Relaxed structures from a DFT study of Rh(C2H4)2Cp adsorbed on Rh(211) precovered with 11.2 H per nm²

They can include metastable forms and reference structures, such as a clean host or a free molecule. Learned potentials proposed many of the starting structures, and made any amorphous part.

A slab (C9H33Rh121), relaxed in rev-vdW-DF2 with the first 60 atoms held:
163
Lattice="13.4753 0 0 -2.6951 13.2031 0 0 0 27.5" pbc="T T F"
Rh 6.738 0 6
Rh -0.27 1.32 6
Rh 6.199 2.641 6
Rh -0.808 3.961 6
Rh 5.66 5.281 6
Rh -1.347 6.601 6
Rh 5.121 7.922 6
Rh -1.887 9.242 6
Rh 4.582 10.562 6
Rh -2.426 11.883 6
Rh 2.156 0.44 6.778
Rh 8.624 1.76 6.778
Rh 1.617 3.081 6.778
Rh 8.085 4.401 6.778
Rh 1.078 5.721 6.778
Rh 7.546 7.042 6.778
Rh 0.539 8.362 6.778
Rh 7.007 9.682 6.778
Rh 0 11.002 6.778
Rh 6.468 12.323 6.778
Rh 11.05 0.88 7.556
Rh 4.043 2.2 7.556
Rh 10.511 3.521 7.556
Rh 3.504 4.841 7.556
Rh 9.972 6.161 7.556
Rh 2.965 7.482 7.556
Rh 9.433 8.802 7.556
Rh 2.426 10.122 7.556
Rh 8.894 11.443 7.556
Rh 1.887 12.763 7.556
Rh 0 0 8.334
Rh 6.468 1.32 8.334
Rh -0.539 2.641 8.334
Rh 5.929 3.961 8.334
Rh -1.078 5.281 8.334
Rh 5.39 6.601 8.334
Rh -1.617 7.922 8.334
Rh 4.851 9.242 8.334
Rh -2.156 10.562 8.334
Rh 4.312 11.883 8.334
Rh 8.894 0.44 9.112
Rh 1.887 1.76 9.112
Rh 8.355 3.081 9.112
Rh 1.347 4.401 9.112
Rh 7.816 5.721 9.112
Rh 0.808 7.042 9.112
Rh 7.277 8.362 9.112
Rh 0.27 9.682 9.112
Rh 6.738 11.002 9.112
Rh -0.269 12.323 9.112
Rh 4.312 0.88 9.89
Rh 10.78 2.2 9.89
Rh 3.773 3.521 9.89
Rh 10.241 4.841 9.89
Rh 3.234 6.161 9.89
Rh 9.702 7.482 9.89
Rh 2.695 8.802 9.89
Rh 9.163 10.122 9.89
Rh 2.156 11.443 9.89
Rh 8.624 12.763 9.89
Rh 13.195 1.324 10.646
Rh 6.182 2.636 10.637
Rh 5.647 5.275 10.63
Rh 5.106 7.922 10.649
Rh 11.584 9.245 10.645
Rh 4.571 10.56 10.629
Rh 11.039 11.884 10.647
Rh 4.026 13.192 10.643
Rh 12.647 3.963 10.656
Rh 12.11 6.601 10.655
Rh 2.125 0.44 11.436
Rh 8.591 1.755 11.412
Rh 1.603 3.084 11.424
Rh 8.061 4.398 11.412
Rh 1.055 5.72 11.419
Rh 7.516 7.033 11.423
Rh 0.517 8.361 11.422
Rh 6.98 9.67 11.42
Rh -0.027 10.999 11.431
Rh 6.443 12.314 11.421
Rh 11.045 0.888 12.177
Rh 4.044 2.196 12.191
Rh 10.497 3.537 12.206
Rh 3.506 4.857 12.212
Rh 9.951 6.162 12.202
Rh 2.963 7.483 12.179
Rh 9.428 8.797 12.179
Rh 2.432 10.111 12.207
Rh 8.866 11.435 12.191
Rh 1.87 12.769 12.192
Rh 6.465 1.337 13.034
Rh 12.899 2.652 13.033
Rh 5.949 3.966 12.987
Rh 12.358 5.292 13.049
Rh 5.394 6.587 12.985
Rh 11.821 7.915 13.038
Rh 4.863 9.234 13.018
Rh 11.266 10.549 13.029
Rh 4.298 11.838 12.995
Rh 10.726 13.2 13.034
Rh 8.893 0.407 13.732
Rh 8.326 3.095 13.711
Rh 7.238 8.372 13.72
Rh 1.857 1.775 13.777
Rh 1.35 4.449 13.756
Rh 7.753 5.7 13.813
Rh 0.824 7.033 13.759
Rh 0.246 9.677 13.794
Rh 6.665 10.975 13.841
Rh -0.3 12.321 13.784
H 4.499 13.195 14.146
H 0.116 1.414 14.199
H -0.408 4.06 14.195
H -0.963 6.676 14.213
H -1.516 9.321 14.217
H -2.044 11.968 14.193
Rh 9.073 10.122 14.439
Rh 10.739 2.183 14.486
Rh 3.788 3.535 14.526
Rh 10.127 4.842 14.527
Rh 3.244 6.201 14.508
Rh 9.593 7.512 14.47
Rh 2.753 8.821 14.494
Rh 2.149 11.454 14.471
Rh 8.55 12.744 14.472
Rh 4.303 0.887 14.552
H 5.908 1.425 14.706
H 5.469 3.833 14.668
H 9.004 1.829 14.934
H 0.938 8.45 14.926
H 2.547 0.513 14.968
H 2.039 3.218 14.958
H 0.366 11.072 14.956
Rh 5.364 7.837 15.4
H 3.075 10.308 15.387
H 11.477 0.949 15.506
H 10.96 3.599 15.479
H 3.952 4.912 15.509
H 9.306 11.524 15.491
H 2.332 12.835 15.544
H 4.269 2.263 15.636
H 5.086 11.55 15.784
C 7.549 5.612 15.942
C 5.982 10.919 15.857
H 6.818 4.829 16.172
C 8.974 5.358 16.287
C 7.219 7.026 16.329
H 6.812 11.466 16.332
H 2.615 6.456 16.449
C 8.57 7.691 16.37
C 9.58 6.675 16.502
C 3.312 7.331 16.545
C 5.706 9.626 16.523
H 2.747 8.244 16.791
H 8.691 8.684 16.815
H 9.234 4.5 16.916
H 10.545 6.817 16.992
H 4.738 9.671 17.046
C 4.542 7.09 17.23
H 6.507 9.335 17.217
H 4.828 6.043 17.375
H 6.807 7.055 17.354
H 4.838 7.76 18.041

A slab (C9H33Rh121), relaxed in rev-vdW-DF2 with the first 60 atoms held:
163
Lattice="13.4753 0 0 -2.6951 13.2031 0 0 0 27.5" pbc="T T F"
Rh 6.738 0 6
Rh -0.27 1.32 6
Rh 6.199 2.641 6
Rh -0.808 3.961 6
Rh 5.66 5.281 6
Rh -1.347 6.601 6
Rh 5.121 7.922 6
Rh -1.887 9.242 6
Rh 4.582 10.562 6
Rh -2.426 11.883 6
Rh 2.156 0.44 6.778
Rh 8.624 1.76 6.778
Rh 1.617 3.081 6.778
Rh 8.085 4.401 6.778
Rh 1.078 5.721 6.778
Rh 7.546 7.042 6.778
Rh 0.539 8.362 6.778
Rh 7.007 9.682 6.778
Rh 0 11.002 6.778
Rh 6.468 12.323 6.778
Rh 11.05 0.88 7.556
Rh 4.043 2.2 7.556
Rh 10.511 3.521 7.556
Rh 3.504 4.841 7.556
Rh 9.972 6.161 7.556
Rh 2.965 7.482 7.556
Rh 9.433 8.802 7.556
Rh 2.426 10.122 7.556
Rh 8.894 11.443 7.556
Rh 1.887 12.763 7.556
Rh 0 0 8.334
Rh 6.468 1.32 8.334
Rh -0.539 2.641 8.334
Rh 5.929 3.961 8.334
Rh -1.078 5.281 8.334
Rh 5.39 6.601 8.334
Rh -1.617 7.922 8.334
Rh 4.851 9.242 8.334
Rh -2.156 10.562 8.334
Rh 4.312 11.883 8.334
Rh 8.894 0.44 9.112
Rh 1.887 1.76 9.112
Rh 8.355 3.081 9.112
Rh 1.347 4.401 9.112
Rh 7.816 5.721 9.112
Rh 0.808 7.042 9.112
Rh 7.277 8.362 9.112
Rh 0.27 9.682 9.112
Rh 6.738 11.002 9.112
Rh -0.269 12.323 9.112
Rh 4.312 0.88 9.89
Rh 10.78 2.2 9.89
Rh 3.773 3.521 9.89
Rh 10.241 4.841 9.89
Rh 3.234 6.161 9.89
Rh 9.702 7.482 9.89
Rh 2.695 8.802 9.89
Rh 9.163 10.122 9.89
Rh 2.156 11.443 9.89
Rh 8.624 12.763 9.89
Rh 13.196 1.321 10.641
Rh 6.184 2.644 10.642
Rh 5.65 5.277 10.635
Rh 5.107 7.918 10.649
Rh 11.58 9.241 10.647
Rh 4.569 10.564 10.626
Rh 11.04 11.881 10.645
Rh 4.028 13.198 10.642
Rh 12.65 3.961 10.654
Rh 12.115 6.601 10.656
Rh 2.126 0.438 11.434
Rh 8.592 1.758 11.414
Rh 1.602 3.078 11.426
Rh 8.064 4.408 11.43
Rh 1.063 5.721 11.416
Rh 7.525 7.018 11.447
Rh 0.521 8.357 11.427
Rh 6.986 9.681 11.404
Rh -0.033 10.996 11.435
Rh 6.446 12.313 11.422
Rh 11.049 0.879 12.172
Rh 4.044 2.2 12.192
Rh 10.5 3.538 12.216
Rh 3.507 4.857 12.194
Rh 9.967 6.157 12.213
Rh 2.965 7.476 12.191
Rh 9.424 8.775 12.203
Rh 2.42 10.129 12.187
Rh 8.867 11.435 12.178
Rh 1.872 12.773 12.193
Rh 6.464 1.34 13.03
Rh 12.901 2.643 13.019
Rh 5.921 3.97 12.986
Rh 12.381 5.292 13.047
Rh 5.399 6.587 13.016
Rh 11.822 7.911 13.045
Rh 4.858 9.258 12.973
Rh 11.257 10.55 13.025
Rh 4.291 11.844 12.99
Rh 10.728 13.194 13.034
Rh 8.888 0.4 13.733
Rh 8.318 3.074 13.701
Rh 7.227 8.373 13.709
Rh 1.857 1.77 13.787
Rh 1.369 4.446 13.756
Rh 0.84 7.032 13.755
Rh 0.26 9.682 13.788
Rh -0.297 12.329 13.785
Rh 7.728 5.689 13.918
Rh 6.654 10.972 13.862
H 0.118 1.41 14.198
H -0.364 4.067 14.181
H -0.952 6.667 14.21
H -1.483 9.323 14.193
H -2.037 11.967 14.194
H 4.497 13.189 14.155
Rh 9.062 10.119 14.449
Rh 10.761 2.139 14.465
Rh 3.786 3.535 14.458
Rh 10.203 4.801 14.521
Rh 9.61 7.484 14.517
Rh 2.725 8.838 14.474
Rh 2.155 11.464 14.479
Rh 8.553 12.724 14.471
Rh 4.313 0.907 14.557
Rh 3.268 6.175 14.571
H 5.914 1.487 14.69
H 9.012 1.796 14.925
H 1.985 3.196 14.934
H 0.961 8.451 14.941
H 2.554 0.519 14.977
H 0.372 11.084 14.952
H 4.452 4.969 15.138
Rh 5.054 8.08 15.234
H 11.229 3.614 15.29
H 9.98 8.975 15.38
H 11.504 0.93 15.501
H 2.987 10.292 15.451
H 9.313 11.499 15.502
H 2.342 12.845 15.544
H 4.374 2.317 15.593
C 6.021 10.929 15.893
H 5.118 11.554 15.903
C 7.765 4.82 16.001
C 7.498 6.224 16.023
H 7.002 4.046 16.097
H 6.495 6.631 16.204
H 6.877 11.465 16.34
C 9.175 4.626 16.378
C 8.736 6.945 16.381
C 5.802 9.598 16.498
C 9.761 5.929 16.57
C 2.926 6.313 16.666
H 1.854 6.532 16.739
H 9.518 3.724 16.883
H 6.729 9.14 16.884
C 3.833 7.411 16.954
H 8.707 7.851 16.988
H 3.191 5.33 17.068
H 10.705 6.11 17.081
H 3.357 8.344 17.277
H 5.03 9.637 17.283
H 4.712 7.148 17.564

A slab (C9H33Rh121), relaxed in rev-vdW-DF2 with the first 60 atoms held:
163
Lattice="13.4753 0 0 -2.6951 13.2031 0 0 0 27.5" pbc="T T F"
Rh 6.738 0 6
Rh -0.27 1.32 6
Rh 6.199 2.641 6
Rh -0.808 3.961 6
Rh 5.66 5.281 6
Rh -1.347 6.601 6
Rh 5.121 7.922 6
Rh -1.887 9.242 6
Rh 4.582 10.562 6
Rh -2.426 11.883 6
Rh 2.156 0.44 6.778
Rh 8.624 1.76 6.778
Rh 1.617 3.081 6.778
Rh 8.085 4.401 6.778
Rh 1.078 5.721 6.778
Rh 7.546 7.042 6.778
Rh 0.539 8.362 6.778
Rh 7.007 9.682 6.778
Rh 0 11.002 6.778
Rh 6.468 12.323 6.778
Rh 11.05 0.88 7.556
Rh 4.043 2.2 7.556
Rh 10.511 3.521 7.556
Rh 3.504 4.841 7.556
Rh 9.972 6.161 7.556
Rh 2.965 7.482 7.556
Rh 9.433 8.802 7.556
Rh 2.426 10.122 7.556
Rh 8.894 11.443 7.556
Rh 1.887 12.763 7.556
Rh 0 0 8.334
Rh 6.468 1.32 8.334
Rh -0.539 2.641 8.334
Rh 5.929 3.961 8.334
Rh -1.078 5.281 8.334
Rh 5.39 6.601 8.334
Rh -1.617 7.922 8.334
Rh 4.851 9.242 8.334
Rh -2.156 10.562 8.334
Rh 4.312 11.883 8.334
Rh 8.894 0.44 9.112
Rh 1.887 1.76 9.112
Rh 8.355 3.081 9.112
Rh 1.347 4.401 9.112
Rh 7.816 5.721 9.112
Rh 0.808 7.042 9.112
Rh 7.277 8.362 9.112
Rh 0.27 9.682 9.112
Rh 6.738 11.002 9.112
Rh -0.269 12.323 9.112
Rh 4.312 0.88 9.89
Rh 10.78 2.2 9.89
Rh 3.773 3.521 9.89
Rh 10.241 4.841 9.89
Rh 3.234 6.161 9.89
Rh 9.702 7.482 9.89
Rh 2.695 8.802 9.89
Rh 9.163 10.122 9.89
Rh 2.156 11.443 9.89
Rh 8.624 12.763 9.89
Rh 13.196 1.325 10.638
Rh 6.178 2.632 10.64
Rh 5.648 5.275 10.631
Rh 11.582 9.243 10.643
Rh 4.573 10.559 10.63
Rh 11.038 11.885 10.643
Rh 4.027 13.191 10.643
Rh 12.646 3.962 10.657
Rh 12.109 6.6 10.657
Rh 5.108 7.921 10.651
Rh 2.127 0.437 11.429
Rh 8.591 1.752 11.411
Rh 1.603 3.084 11.417
Rh 8.061 4.397 11.414
Rh 1.055 5.721 11.418
Rh 7.518 7.034 11.427
Rh 0.518 8.359 11.422
Rh 6.982 9.67 11.425
Rh -0.026 10.997 11.43
Rh 6.445 12.313 11.421
Rh 11.056 0.889 12.173
Rh 4.041 2.192 12.192
Rh 10.494 3.54 12.207
Rh 3.501 4.857 12.211
Rh 9.951 6.17 12.216
Rh 2.965 7.484 12.18
Rh 9.426 8.79 12.191
Rh 2.438 10.111 12.205
Rh 8.871 11.441 12.179
Rh 1.872 12.766 12.192
Rh 13.433 0.028 13.013
Rh 6.465 1.33 13.039
Rh 12.918 2.627 13.017
Rh 5.937 3.953 12.982
Rh 5.395 6.582 12.989
Rh 11.828 7.914 13.03
Rh 4.87 9.231 13.025
Rh 11.266 10.557 13.014
Rh 4.299 11.84 12.994
Rh 12.353 5.287 13.052
Rh 8.906 0.406 13.735
Rh 1.82 1.766 13.74
Rh 8.325 3.084 13.708
Rh 1.336 4.43 13.749
Rh 7.24 8.368 13.732
Rh 7.741 5.684 13.801
Rh 0.822 7.029 13.756
Rh 0.258 9.682 13.785
Rh 6.668 10.976 13.841
Rh -0.313 12.333 13.777
H -0.406 4.03 14.191
H -0.964 6.669 14.212
H -1.457 9.339 14.186
H -2.047 11.998 14.184
H 4.509 13.194 14.15
Rh 9.084 10.148 14.437
Rh 4.289 0.886 14.55
Rh 10.766 2.184 14.472
Rh 3.768 3.526 14.522
Rh 10.12 4.83 14.521
Rh 3.236 6.192 14.503
Rh 9.595 7.514 14.541
Rh 2.755 8.82 14.495
Rh 2.147 11.455 14.47
Rh 8.579 12.758 14.462
H 5.897 1.419 14.706
H 5.447 3.814 14.66
H 9.012 1.823 14.923
H 2.017 3.206 14.947
H 0.937 8.449 14.92
H 0.363 11.077 14.945
H 2.529 0.514 14.957
H 10.148 9.012 15.242
H 11.61 0.98 15.442
Rh 5.359 7.802 15.405
H 3.083 10.31 15.38
H 10.985 3.604 15.463
H 3.917 4.896 15.516
H 9.345 11.533 15.488
H 2.303 12.836 15.55
H 4.247 2.259 15.637
H 5.088 11.513 15.791
C 7.492 5.502 15.91
C 5.99 10.889 15.855
H 6.751 4.721 16.11
C 8.911 5.224 16.267
C 7.172 6.905 16.339
H 6.821 11.442 16.324
H 2.576 6.469 16.44
C 8.523 7.548 16.435
C 9.526 6.524 16.534
C 3.284 7.333 16.539
C 5.732 9.593 16.521
H 2.731 8.257 16.775
H 9.155 4.342 16.869
H 8.643 8.514 16.927
H 10.481 6.641 17.048
H 4.777 9.638 17.066
C 4.505 7.078 17.234
H 6.55 9.297 17.193
H 4.769 6.027 17.39
H 6.743 6.906 17.357
H 4.81 7.748 18.042

A slab (C9H33Rh121), relaxed in rev-vdW-DF2 with the first 60 atoms held:
163
Lattice="13.4753 0 0 -2.6951 13.2031 0 0 0 27.5" pbc="T T F"
Rh 6.738 0 6
Rh -0.27 1.32 6
Rh 6.199 2.641 6
Rh -0.808 3.961 6
Rh 5.66 5.281 6
Rh -1.347 6.601 6
Rh 5.121 7.922 6
Rh -1.887 9.242 6
Rh 4.582 10.562 6
Rh -2.426 11.883 6
Rh 2.156 0.44 6.778
Rh 8.624 1.76 6.778
Rh 1.617 3.081 6.778
Rh 8.085 4.401 6.778
Rh 1.078 5.721 6.778
Rh 7.546 7.042 6.778
Rh 0.539 8.362 6.778
Rh 7.007 9.682 6.778
Rh 0 11.002 6.778
Rh 6.468 12.323 6.778
Rh 11.05 0.88 7.556
Rh 4.043 2.2 7.556
Rh 10.511 3.521 7.556
Rh 3.504 4.841 7.556
Rh 9.972 6.161 7.556
Rh 2.965 7.482 7.556
Rh 9.433 8.802 7.556
Rh 2.426 10.122 7.556
Rh 8.894 11.443 7.556
Rh 1.887 12.763 7.556
Rh 0 0 8.334
Rh 6.468 1.32 8.334
Rh -0.539 2.641 8.334
Rh 5.929 3.961 8.334
Rh -1.078 5.281 8.334
Rh 5.39 6.601 8.334
Rh -1.617 7.922 8.334
Rh 4.851 9.242 8.334
Rh -2.156 10.562 8.334
Rh 4.312 11.883 8.334
Rh 8.894 0.44 9.112
Rh 1.887 1.76 9.112
Rh 8.355 3.081 9.112
Rh 1.347 4.401 9.112
Rh 7.816 5.721 9.112
Rh 0.808 7.042 9.112
Rh 7.277 8.362 9.112
Rh 0.27 9.682 9.112
Rh 6.738 11.002 9.112
Rh -0.269 12.323 9.112
Rh 4.312 0.88 9.89
Rh 10.78 2.2 9.89
Rh 3.773 3.521 9.89
Rh 10.241 4.841 9.89
Rh 3.234 6.161 9.89
Rh 9.702 7.482 9.89
Rh 2.695 8.802 9.89
Rh 9.163 10.122 9.89
Rh 2.156 11.443 9.89
Rh 8.624 12.763 9.89
Rh 13.194 1.316 10.642
Rh 6.181 2.638 10.647
Rh 12.651 3.962 10.645
Rh 5.642 5.278 10.645
Rh 12.111 6.6 10.648
Rh 5.108 7.92 10.644
Rh 11.574 9.24 10.64
Rh 4.567 10.563 10.648
Rh 11.036 11.88 10.64
Rh 4.028 13.2 10.648
Rh 2.13 0.431 11.415
Rh 8.595 1.756 11.417
Rh 1.591 3.075 11.412
Rh 8.057 4.396 11.41
Rh 1.058 5.717 11.408
Rh 7.519 7.034 11.417
Rh 0.506 8.358 11.415
Rh 6.978 9.676 11.416
Rh -0.033 10.994 11.408
Rh 6.446 12.318 11.411
Rh 11.053 0.882 12.185
Rh 4.036 2.208 12.197
Rh 10.513 3.521 12.189
Rh 3.504 4.83 12.197
Rh 9.974 6.159 12.19
Rh 2.966 7.484 12.181
Rh 9.434 8.801 12.181
Rh 2.426 10.123 12.184
Rh 8.896 11.445 12.181
Rh 1.888 12.761 12.186
Rh 6.44 1.325 13.023
Rh 12.899 2.63 13.008
Rh 5.92 3.958 12.992
Rh 12.364 5.278 13.018
Rh 5.366 6.587 13.022
Rh 11.816 7.928 13.028
Rh 4.818 9.234 13.023
Rh 11.298 10.555 12.992
Rh 4.282 11.877 13.022
Rh 10.748 13.184 13.026
Rh 0.227 9.677 13.748
Rh -0.31 12.303 13.747
Rh 8.886 0.439 13.772
Rh 1.887 1.746 13.754
Rh 8.322 3.079 13.751
Rh 1.34 4.411 13.756
Rh 7.784 5.712 13.75
Rh 0.787 7.049 13.769
Rh 7.271 8.36 13.771
Rh 6.727 11.002 13.771
H 1.084 0.193 14.446
H 0.536 2.859 14.378
H 0.011 5.52 14.44
Rh 3.207 6.187 14.446
H 5.953 9.465 14.446
H 5.408 12.109 14.449
Rh 4.302 0.853 14.452
H 7.572 1.539 14.454
Rh 10.756 2.186 14.47
Rh 10.224 4.838 14.481
H 6.491 6.832 14.454
Rh 9.672 7.487 14.469
H -0.538 8.143 14.46
Rh 2.66 8.794 14.465
Rh 9.145 10.12 14.459
Rh 2.133 11.428 14.476
Rh 8.595 12.753 14.467
Rh 3.779 3.524 14.551
H 8.451 4.476 14.962
H 0.355 11.076 14.961
H 4.95 2.321 15.131
H 4.36 5.079 15.157
H 11.514 0.974 15.493
H 11.023 3.614 15.471
H 10.486 6.275 15.465
H 3.467 7.598 15.473
H 9.93 8.905 15.473
H 2.944 10.216 15.464
H 9.363 11.538 15.485
H 2.441 12.866 15.451
C 3.022 3.338 16.757
C 1.884 4.233 16.932
H 1.935 5.321 16.926
H 3.057 1.082 16.971
H 0.362 1.236 17.013
C 2.472 2.002 16.951
C 1.05 2.079 16.99
C 0.686 3.453 16.986
H -0.331 3.842 16.997
H 4.04 3.607 17.059
Rh 1.953 3.094 18.83
H 0.431 5.264 19.355
H 3.471 0.977 19.535
H 2.895 5.427 19.797
H 0.992 0.807 19.917
C 0.917 4.552 20.025
C 2.955 1.725 20.142
C 1.566 1.63 20.35
C 2.301 4.636 20.265
H 0.25 4.081 20.749
H 3.588 2.242 20.865
H 1.113 2.085 21.234
H 2.717 4.241 21.195

A slab (C9H33Rh121), relaxed in rev-vdW-DF2 with the first 60 atoms held:
163
Lattice="13.4753 0 0 -2.6951 13.2031 0 0 0 27.5" pbc="T T F"
Rh 6.738 0 6
Rh -0.27 1.32 6
Rh 6.199 2.641 6
Rh -0.808 3.961 6
Rh 5.66 5.281 6
Rh -1.347 6.601 6
Rh 5.121 7.922 6
Rh -1.887 9.242 6
Rh 4.582 10.562 6
Rh -2.426 11.883 6
Rh 2.156 0.44 6.778
Rh 8.624 1.76 6.778
Rh 1.617 3.081 6.778
Rh 8.085 4.401 6.778
Rh 1.078 5.721 6.778
Rh 7.546 7.042 6.778
Rh 0.539 8.362 6.778
Rh 7.007 9.682 6.778
Rh 0 11.002 6.778
Rh 6.468 12.323 6.778
Rh 11.05 0.88 7.556
Rh 4.043 2.2 7.556
Rh 10.511 3.521 7.556
Rh 3.504 4.841 7.556
Rh 9.972 6.161 7.556
Rh 2.965 7.482 7.556
Rh 9.433 8.802 7.556
Rh 2.426 10.122 7.556
Rh 8.894 11.443 7.556
Rh 1.887 12.763 7.556
Rh 0 0 8.334
Rh 6.468 1.32 8.334
Rh -0.539 2.641 8.334
Rh 5.929 3.961 8.334
Rh -1.078 5.281 8.334
Rh 5.39 6.601 8.334
Rh -1.617 7.922 8.334
Rh 4.851 9.242 8.334
Rh -2.156 10.562 8.334
Rh 4.312 11.883 8.334
Rh 8.894 0.44 9.112
Rh 1.887 1.76 9.112
Rh 8.355 3.081 9.112
Rh 1.347 4.401 9.112
Rh 7.816 5.721 9.112
Rh 0.808 7.042 9.112
Rh 7.277 8.362 9.112
Rh 0.27 9.682 9.112
Rh 6.738 11.002 9.112
Rh -0.269 12.323 9.112
Rh 4.312 0.88 9.89
Rh 10.78 2.2 9.89
Rh 3.773 3.521 9.89
Rh 10.241 4.841 9.89
Rh 3.234 6.161 9.89
Rh 9.702 7.482 9.89
Rh 2.695 8.802 9.89
Rh 9.163 10.122 9.89
Rh 2.156 11.443 9.89
Rh 8.624 12.763 9.89
Rh 6.725 0 10.644
Rh 13.191 1.323 10.645
Rh 6.187 2.64 10.639
Rh 12.654 3.953 10.635
Rh 5.653 5.28 10.641
Rh 5.117 7.921 10.633
Rh 11.572 9.242 10.634
Rh 4.566 10.56 10.644
Rh 11.034 11.881 10.643
Rh 12.115 6.589 10.661
Rh 2.127 0.442 11.412
Rh 8.604 1.765 11.422
Rh 1.59 3.082 11.423
Rh 1.052 5.71 11.41
Rh 0.516 8.348 11.393
Rh 6.981 9.666 11.432
Rh -0.027 11.001 11.407
Rh 6.437 12.314 11.431
Rh 8.06 4.411 11.45
Rh 7.525 7.019 11.452
Rh 11.043 0.877 12.181
Rh 4.035 2.203 12.189
Rh 10.514 3.549 12.216
Rh 3.479 4.836 12.19
Rh 9.966 6.156 12.207
Rh 2.95 7.474 12.184
Rh 9.44 8.785 12.201
Rh 2.414 10.12 12.185
Rh 8.886 11.442 12.181
Rh 1.875 12.767 12.19
Rh 6.431 1.313 13.025
Rh 12.914 2.682 12.996
Rh 5.886 3.951 13.011
Rh 5.341 6.603 13.009
Rh -1.609 7.926 12.992
Rh 4.803 9.234 13.025
Rh 11.315 10.524 13.014
Rh 4.259 11.872 13.031
Rh 10.748 13.196 13.042
Rh 12.388 5.301 13.062
Rh 1.863 1.791 13.743
Rh 8.362 3.076 13.731
Rh 0.789 7.037 13.715
Rh 7.286 8.362 13.742
Rh 0.242 9.673 13.693
Rh 8.865 0.428 13.789
Rh 1.28 4.407 13.836
Rh 6.712 10.992 13.796
Rh -0.289 12.286 13.751
Rh 7.788 5.719 13.953
H 5.994 5.373 14.131
H 7.113 0.081 14.201
H 0.126 1.429 14.171
H 6.594 2.719 14.165
H 5.52 7.997 14.169
H 4.964 10.637 14.201
H -2.016 11.919 14.197
Rh 4.27 0.869 14.49
Rh 10.799 2.172 14.461
Rh 3.705 3.521 14.478
Rh 3.155 6.156 14.472
Rh 9.742 7.481 14.541
Rh 2.61 8.783 14.464
Rh 9.172 10.141 14.465
Rh 2.073 11.413 14.475
Rh 8.613 12.757 14.488
Rh 10.236 4.838 14.604
H 2.543 0.519 14.944
H 9.015 1.823 14.936
H 7.407 9.747 14.957
H 6.823 12.392 14.964
H 11.302 3.634 15.287
Rh -1.169 6.712 15.349
H 10.194 9.004 15.297
H 11.619 0.983 15.47
H 4.47 2.309 15.499
H 3.908 4.943 15.513
H 3.28 7.549 15.542
H 2.74 10.172 15.541
H 9.448 11.555 15.473
H 2.291 12.823 15.51
H -0.039 3.348 15.822
C 0.646 4.204 15.851
H -0.626 9.371 15.911
C 7.654 4.966 16.018
H 6.781 4.319 16.112
C 7.614 6.399 16.056
H 6.703 6.984 16.185
H 1.609 3.923 16.312
C 9.005 4.538 16.399
C 8.944 6.902 16.436
C -0.378 8.433 16.432
C 0.057 5.404 16.477
H 0.687 8.285 16.628
C 9.777 5.713 16.668
H 9.216 3.554 16.813
H 0.812 6.048 16.951
H 9.022 7.782 17.077
H -0.733 5.123 17.199
C -1.354 7.824 17.226
H 10.652 5.723 17.311
H 11.13 8.273 17.3
H -1.059 7.182 18.06
